Computed values

Within DFT-PBE, Ag1 S1 Sc1 Te1 (#1) is found to have a volume of 29 Å3/atom.
C3 Ge2 Si3 Sn2 (#160) (ε_biax = +2% in the (0001) plane) was studied in PET-OMat-S (machine-learned potential), where its volume equals 18 Å3/atom.